With ωB97M-V/SMD//B3LYP-D4 with 12 explicit outer waters plus a DLPNO-CCSD(T) correction found without them, we obtain for the aqueous equilibrium [MoO2(OH)2(H2O)] + C4H6O6 ⇌ [MoO2(C4H5O6)(OH)(H2O)] + H2O (ligand, in any protonation state: L-tartrate) (remark: not checked against measurements, and ωB97M-V/SMD's mean absolute error on binding constants is 1.8 log units) a log K value for the reaction at 25 °C of 8.8.
Calculations on the oxygen vacancy (V_O) in m-ZrO2 (charge -1, spin 1/2, on the O site with 4 Zr at a mean 2.21 Å, about C1 symmetry, nucleus: Zr with 7 O at 2.05 to 2.29 Å, 5.81 Å from the atom with the most spin) with PBEsol on HSE06 geometries (remark: not checked against measurements) yield a C_Q(⁹¹Zr) of -23.7 MHz.
With PBE0-D3(BJ), we obtain for the gas-phase reaction Zr(OtBu)4 + NH3 → Zr(NH2)(OtBu)3 + tBuOH (remark: not checked against measurements) a ΔrH(298 K) of 81.7 kJ/mol and an entropy of reaction at 298 K and 1 bar of 12 J/(mol K).
Calculations on 3-hexyne adsorbed on Si(100)-2×1:H, with a single H on every dimer atom (simulation cell cross-section 1.18 nm²) with r2SCAN+rVV10 yield a shortest distance from the molecule's C to the surface's H of 2.66 angstrom.
Calculations on the gas-phase reaction Nb(NtBu)(NEt2)3 + HF → Nb(NtBu)F(NEt2)2 + HNEt2 with PBE0-D3(BJ) (remark: not checked against measurements) yield a ΔrH(298 K) of -94.4 kJ/mol and an entropy of reaction at 298 K and 1 bar of 52 J/(mol K).
Calculations on nickel interstitial at the 30-degree C-core basal-plane Shockley partial in SiC in P6_3mc (4H polytype, Burgers vector 1/3⟨1-100⟩, line along ⟨11-20⟩, glide plane (0001), core structure: glide set, with its core atoms paired along the line, one defect per 12.3 Å of line) with HSE06 on r2SCAN geometries (remark: the same calculation in r2SCAN missed its lab check in Si; the core shifts or is rebuilt, so it depends on the defects' spacing) yield a defect–dislocation binding energy at E_F = E_V + 0.46 eV, positive for attraction of 1.51 eV and a defect–dislocation binding energy at E_F = E_V + 2.39 eV, positive for attraction of 1.91 eV.
Calculations on the gas-phase oxidative-addition pathway from RhCl(CO) + N2H4 to Rh(NH2)2Cl(CO) with r2SCAN-D4//ωB97X-D3(BJ) (remark: the same calculation in ωB97M-V missed its lab check on transition metals' reaction enthalpies) yield a reaction enthalpy ΔH_r (298 K) of -232.2 kJ/mol.
Calculations on the MoO2Cl2 adsorption complex on an isolated two-dimensional WSe2 single layer (undissociated, 0.66 molecules/nm²) with r2SCAN+rVV10 (remark: not checked against measurements) yield a ΔE_ads (negative means binding) of -0.43 eV.
With a collision-limit estimate on PBE0-D3(BJ), we obtain for the gas-phase reaction PCl2(NEtMe) → PCl2 + NEtMe (remark: not checked against measurements) a log10 k_∞ (s⁻¹), upper bound, 200 °C of -12.0, a log10 k_∞ (s⁻¹), upper bound, 300 °C of -6.5 and a log10 k_∞ (s⁻¹), upper bound, 400 °C of -2.6.
Calculations on one Cr atom on free-standing pristine monolayer 1T-TiS2 (where it lands) with r2SCAN+rVV10 (remark: the spin state depends on the k-mesh) yield a Hirshfeld spin moment of Cr of 3.78 Bohr magnetons and a total magnetisation of 4.94 Bohr magnetons.
Calculations on the gas-phase reaction AlH2(iPr-amd) → AlH(CH3CH(CH3)NC(CH2)NCH(CH3)CH3) + H2 (iPr-amd: N,N'-diisopropylacetamidinate) with ωB97M-V//PBE0-D3(BJ) (remark: this method missed its lab check on main-group barriers) yield a ΔH‡(298 K), single step of 214.2 kJ/mol.
Calculations on the removal of one oxygen atom from an isolated LaOF molecule to leave LaF with B2GP-PLYP-D3(BJ)//ωB97X-D3(BJ) (remark: not checked against measurements) yield a bond dissociation energy (BDE) at 0 K of 7.27 eV.
Calculations on the gas-phase dissociative ionization e⁻ + Al(OiPr)2 → Al(OiPr) + OiPr⁺ (rearranged) + 2 e⁻ with B2GP-PLYP-D3(BJ)//ωB97X-D3(BJ) (remark: not checked against measurements) yield a thermochemical threshold E_th(0 K) of 8.45 eV.
With PBEsol ΔSCF on r2SCAN+rVV10 geometries, we obtain for a surface Al atom (bonded to 6 Ru and 2 Al, and to Si of the adsorbate; 0.2 Å above the adsorbate-free surface's top heavy atom) beside reacted SiH3(NiPr2) (split into C6H15NSi (on Al and Ru) and 2 × H (on Ru)) on bare RuAl(110) (coverage 1.00 per nm²) (remark: its lab check passed, but had no case like this; its calibration, in a metal, may not carry over; other products may be lower) an Al 2p3/2 core-level binding energy (CLBE, Fermi-level reference, aligned to one measured peak) of 72.34 eV.
Calculations on the reaction Si2H6(g) → SiH3* + SiH3* (dissociative adsorption) at the two atoms of one dimer (bare Si and bare Si) on strained Si0.25Ge0.75(001)-(2×1):H, lattice-matched in plane to Si (−3.0%), with the reaction site excluded from the H coverage (periodic surface cell, 2.36 nm²) with transition-state theory on HSE06-D3(BJ)//r2SCAN+rVV10 with a ωB97M-V cluster correction (remark: r2SCAN+rVV10 missed its lab check on barriers; one random arrangement of the alloy) yield a log₁₀ of the rate of crossing the barrier from the gas, per free site, in s⁻¹, at p = 1 Torr and T = 300 °C of 2.3, a log₁₀ of the rate of crossing the barrier from the gas, per free site, in s⁻¹, at p = 1 Torr and T = 400 °C of 2.2, a log₁₀ of the rate of crossing the barrier from the gas, per free site, in s⁻¹, at p = 1 Torr and T = 500 °C of 2.1, a log₁₀ of the first-order rate constant for reaction from the adsorbed state, in s⁻¹, at 300 °C of 8.0, a log₁₀ of the first-order rate constant for reaction from the adsorbed state, in s⁻¹, at 400 °C of 8.6 and a log₁₀ of the first-order rate constant for reaction from the adsorbed state, in s⁻¹, at 500 °C of 9.0.
With LAK + defect scattering theory, we obtain for the silicon vacancy (V_Si) in LuSi in Cmcm (remark: not checked against measurements) a Δρ_0,avg/c in the dilute limit of 60.7 μΩ cm per at.%.